Al substituting for Si (site 4 of 5) in TaSi5C6 [P3m1] (1 in 20) was studied in GFN1-xTB (tight binding), where its average DOS within approximately ±0.4 eV of the Fermi level equals 0.242 states/eV per atom. Within r2SCAN, the point defect Ga_Co in B4CoMn [#25] (1 in 4) (remark: doubtful: it includes the strain energy of another functional's geometry) is found to have a ΔE_sub of 3.06 eV. Within PBEsol, the point defect Cd_In (next to 3 As and 1 P) in AsGaInP [#156] (1 in 8) is found to have a ΔE_sub of 0.47 eV. Within HSE06@PBE, the FK (001) surface [#225] (21.2 Å film) is found to have an E_vac − E_VBM of 7.83 eV. Measurements on FK (Fm-3m) find an ionisation energy of 10.44 eV (photoelectric threshold). Within r²SCAN+D3(BJ), the neutral point defect Hf_Ta (site 1 of 3) in Hf2N6Ta3Zr [#156] (48-atom cell, from the pure elements) (remark: doubtful: it includes the strain energy of another functional's geometry) is found to have a formation energy E_f of -1.20 eV. Within LDA, the BaBrSb (010) surface [#43] (12.8 Å film) (remark: doubtful: it includes the strain energy of another functional's geometry) is found to have an E_surf of 0.38 J/m2. The (001) surface of RuNiSi2 [P21] (4.6 Å film) was studied in PBEsol, where its E_surf equals 2.07 J/m2. HfNZr [#31] was studied in PET-OMAD-S (machine-learned potential), where its formation energy equals -1.41 eV/atom. Within LDA, the point defect P_S (site 1 of 5) in S5SeZn6 [#156] (6.67% P) (remark: doubtful) is found to have a total magnetization of the cell of 0.268 Bohr magnetons and a largest local spin magnetic moment μ_spin of 0.088 Bohr magnetons. The point defect Ga_Si in InO7ScSi2 [#5] (1 in 6) was studied in PBE, where its calculated maximum gap around the Fermi energy equals 3.289 eV and its calculated HOMO-LUMO energy gap ΔE_HL equals 0.293 eV. A two-dimensional structure of BrCl3PdPt was studied in r²SCAN+D3(BJ)-ATM+SOC (remark: doubtful: it includes the strain energy of another functional's geometry), where its mixing energy relative to isostructural PdPtCl4 and PdPtBr4 sheets equals 0.548 meV atom⁻¹. Cd2SeTe [#115] was studied in PBE, where its atomic volume equals 32.9 Å³ per atom.